Calculated properties

r2SCAN meta-GGA run on Ti2GaC MAX phase [P63/mmc], neutral Ti vacancy, Ti-rich finished: E_form = 5.47 eV
HSE06 hybrid DFT run on KSb2Se4(10-1) surface [P-1], K termination above Se, from the bulk band edges finished: conduction band minimum below the vacuum level = 2.81 eV
PBE0 run on cubic Sc2O3 [Ia-3], vacancy of O next to a vacancy of O finished: complex binding energy (energy cost of separating the pair) for V_O^{2+} + V_O^{2+} → (V_O–V_O)^{4+} = -0.81 eV, complex binding energy (energy cost of separating the pair) for V_O^{+} + V_O^{2+} → (V_O–V_O)^{3+} = -0.37 eV, complex binding energy (energy cost of separating the pair) for V_O^{+} + V_O^{+} → (V_O–V_O)^{2+} = -0.09 eV, complex binding energy (energy cost of separating the pair) for V_O^{0} + V_O^{+} → (V_O–V_O)^{+} = 0.36 eV, complex binding energy (energy cost of separating the pair) for V_O^{0} + V_O^{0} → (V_O–V_O)^{0} = 0.16 eV, complex binding energy (energy cost of separating the pair) for V_O^{-} + V_O^{0} → (V_O–V_O)^{-} = 0.36 eV
r2SCAN with HSE06 band edges run on Sr2SmSbO6 [P21/c], Mg on Sm's site finished: zero-phonon line (ZPL) for electron capture at q = 0 = 4.49 eV, structural relaxation energy after a defect of charge 0 captures an electron = 1.28 eV, average phonon energy for electron capture in charge state 0 = 54 meV, lower-bound estimate of the Huang–Rhys parameter S for electron trapping in charge state 0 = 23.7, classical activation energy for non-radiative electron capture by a centre of charge 0 = 2.03 eV, emission maximum assuming radiative electron capture by a center of charge 0 = 3.22 eV
r2SCAN meta-GGA run on SrN2 [I4/mmm] finished: total magnetic moment per atom = 0.00 Bohr magnetons per atom
r2SCAN+U run on WScCa2O6(010) surface [P21/c], O termination above O and Ca, from the bulk band edges finished: IP = 4.26 eV
HSE06 hybrid DFT run on cubic yttrium oxide, calcium–calcium defect pair (Ca_Y–Ca_Y) (remark: the host may rearrange around Ca_Y–Ca_Y(+1); shallow levels aren't counted) finished: max. stable charge state = 1 e
HSE06 hybrid DFT run on thorium titanate (ThTi2O6) [C2/c], (110)-oriented surface, O termination above O and ThTiO, from the bulk band edges finished: conduction band minimum below the vacuum level = 2.64 eV
r2SCAN meta-GGA run on VIrO5(001) surface [C2/c], half a layer of O termination above Ir and, on the other side, half a layer of O termination above O and VO finished: mean surface energy γ = 1.06 J m-2, half the trace of the mean surface stress tensor (tensile positive) = -0.5 N/m
r2SCAN meta-GGA run on Y3Ag3Ga8 [Immm], (011) surface, ending in Ga over YAg and, on the other side, ending in Ga over Ga and Y finished: mean surface energy γ = 1.08 J m-2, half the trace of the mean surface stress tensor (tensile positive) = 1.5 N/m
HSE06 hybrid DFT run on CdZnGe2P4 [I-4], V on Zn's site finished: (0/+) CTL above the VBM = 0.78 eV, donor ionization energy (0/+) = 1.06 eV
DD-RSH-CAM run on ordered In0.5Al0.5P [P-4m2], phosphorus vacancy (V_P) finished: (+/3+) CTL above the VBM = 0.17 eV, (+/3+) CTL below the CBM = 2.21 eV, (0/+) CTL above the VBM = 1.58 eV, donor ionization energy (0/+) = 0.80 eV, acceptor ionization energy (−/0) = 1.90 eV, (−/0) CTL below the CBM = 0.48 eV
r2SCAN meta-GGA run on CuGeO3 [P21/c], (100) surface, ending in half a plane of O over half a plane of Ge, half a plane of O and O finished: local magnetic moment of the topmost Cu atoms = 0.65 μB
r2SCAN meta-GGA run on Ba3Si2B6O16 [P-1], neutral oxygen vacancy (V_O), 2i site at (0.28, 0.18, 0.37), O-rich conditions finished: unrelaxed defect formation energy = 6.76 eV, ΔM_net = 0.0 μB
r2SCAN with HSE06 band edges run on SnIn2ZnP4 [I-42m], aluminum replacing zinc (Al_Zn), at the chemical potential limit most favorable to the defect finished: defect formation energy of the +1 charge state for EF at the valence band edge = -0.71 eV, defect formation energy of the 0 charge state for EF at the valence band edge = 0.74 eV
PBE0 run on β-silicon nitride, boron–boron defect pair (B_Si–B_Si) (remark: the host may rearrange around B_Si–B_Si(0)) finished: acceptor ionization energy (−/0) = 1.99 eV
r2SCAN meta-GGA run on scheelite-type calcium selenate(001) surface, 2 O termination above CaSe finished: displacement of surface oxygen atoms away from the middle of the slab = 0.03 Å
r2SCAN meta-GGA run on Ir3RuLa2P4(112) surface [P-4m2], Ir termination above P finished: displacement of surface iridium atoms away from the middle of the slab = -0.23 Å
r2SCAN+rVV10 run on Ba3Si2As4(001) surface [C2/c], Si termination above As finished: direction-averaged surface stress (tensile positive) = 0.5 N/m
r2SCAN meta-GGA run on Al4GeO8(001) surface [C2/m], O termination above Al finished: displacement of surface oxygen atoms away from the middle of the slab = -0.10 Å
r2SCAN with HSE06 band edges run on CuSrAs [P63/mmc], arsenic self-interstitial (As_i), at the chemical potential limit most favorable to the defect (remark: further charges may be stable) finished: ΔHf (EF = E_VBM + Eg/2) = 1.53 eV
HSE06 hybrid DFT run on ordered Ge0.3125Si0.6875(001) surface [P1], half a layer of Ge termination above Si, Ge and Si, from the bulk band edges finished: IP = 5.10 eV
r2SCAN+rVV10 with HSE06 band edges run on In2AgSbTe2 [Cmc21], antisite tellurium on the antimony sublattice (Te_Sb), at the chemical potential limit most favorable to the defect (remark: further charges may be stable) finished: ΔHf (EF = E_VBM + Eg/2) = -0.05 eV
r2SCAN+rVV10 run on ordered Mg0.4Hg0.2Zn0.4Se [I-4m2], neutral selenium vacancy (V_Se), selenium-rich environment, lattice site 4f at (x, y, z) = (0, 0.5, 0.06) finished: E_form = 1.96 eV
r2SCAN meta-GGA run on Y5Mg13Cu5 [Cmcm], (001) surface, ending in Mg over Mg and Mg finished: WF = 3.30 eV
HSE06 hybrid DFT run on zinc-blende Si0.5Ge0.5 [F-43m], antimony–vacancy defect pair (Sb_Si–V_Ge), compositionally ordered alloy (remark: Sb_Si–v_Ge(-2) can rearrange into a lower defect; Sb_Si–v_Ge can rearrange into a lower defect; v_Ge(-3) can rearrange into a lower defect) finished: complex binding energy (energy cost of separating the pair) for Sb_Si^{+} + V_Ge^{3-} → (Sb_Si–V_Ge)^{2-} = 1.92 eV
r2SCAN meta-GGA run on HoBi2O4Br [P4/mmm], (102) surface, ending in O over O and Bi finished: surface formation energy = 0.59 J m-2
r2SCAN+rVV10 with HSE06 band edges run on ordered MgTe0.5S0.5 [P3m1], chlorine replacing sulfur (Cl_S), at the chemical potential limit most favorable to the defect (remark: further charges may be stable) finished: ΔHf (EF = E_VBM + Eg/2) = 0.09 eV
r2SCAN with HSE06 band edges run on Al2Ca5P6 [Pbam], silicon replacing phosphorus (Si_P), Wyck. 4h, x/a = 0.01, y/b = 0.41, z/c = 0.5 finished: E_ZPL (hole capture, initial charge -1) = 0.69 eV, Franck–Condon relaxation energy on hole trapping by the -1 charge state = 0.22 eV, mean phonon energy of the q → q + 1 hole-capture transition with q = -1 = 37 meV, lower bound on the electron–phonon coupling strength (Huang–Rhys S) for hole capture at defect charge -1 = 6.0, classical NMP hole-capture barrier (initial charge state -1) = 0.24 eV, vertical emission energy for radiative hole capture by the -1 state = 0.46 eV
r2SCAN with HSE06 band edges run on BeAg2GeS4 [I-4], antimony replacing germanium (Sb_Ge) finished: number of unpaired electrons in the +1 charge state = 0.00, number of unpaired electrons in the 0 charge state = 1, number of unpaired electrons in the -1 charge state = 0.00
r2SCAN+rVV10 with HSE06 band edges run on Ra2SrSe3 [P-3m1], interstitial H, in the growth that favours it most finished: defect formation energy of the +1 charge state for EF at the valence band edge = 0.19 eV, defect formation energy of the -1 charge state for EF at the valence band edge = 3.42 eV
r2SCAN+rVV10 with HSE06 band edges run on HgAg2GeTe2S2 [C2], antimony replacing germanium (Sb_Ge) (remark: further charges may be stable) finished: (−/+) CTL above the VBM = 0.72 eV, (−/+) CTL below the CBM = 0.14 eV